DFT results

Formula & Space group & System & Theory & Remark & Result \\
\hline
strontium vanadium oxide SrVO3 & P21/m & (010) surface plane, slab thickness = 7.9 Å & LDA & - & ionization potential (IP) 2.6 eV \\
sodium lanthanum thallium sulfide NaLa2TlS4 & P2/m & - & PBEsol & - & formation energy from the elements -1.7 eV atom⁻¹ \\
IrRh3 & Pm-3m & Co substituting for Rh, 1 in 24 & HSE06 & - & density of electronic states g(E) within roughly 0.4 eV on either side of the Fermi level 0.817 states/eV per atom; spin polarization ratio near the Fermi energy 4.87 %; total magnetization of the cell 0.716 Bohr magnetons; largest single-site spin moment (m_max) 2.429 Bohr magnetons \\
scandium hafnium nitride ScHf4N4 & I4/m & V_N^{0} defect, simulation box of 36 atoms & r²SCAN & - & density of electronic states g(E) within roughly 0.4 eV on either side of the Fermi level 0.366 states/eV per atom \\
HfZr4C4N (110) surface & I4/mmm & slab thickness = 9.3 Å & optB88-vdW & - & work function 3.9 eV \\
niobium molybdenum tungsten selenide NbMoWSe6 & Cm & - & HSE03 & - & density of electronic states g(E) within roughly 0.4 eV on either side of the Fermi level 0.304 states/eV per atom \\
ordered PdSe0.25S1.75 & R3 & - & TPSS & doubtful: it includes the strain energy of another functional's geometry & formation energy from the elements -0.1 eV atom⁻¹ \\
Mg2STe & I-42d & - & HSE06 & - & elastic stiffness coefficient c44 25.15 GPa; νH 0.344; speed of sound (longitudinal, polycrystalline) 4.760 km/s; transverse sound velocity vt of the polycrystalline aggregate 2.324 km/s; θD from the mean sound velocity 257.3 K \\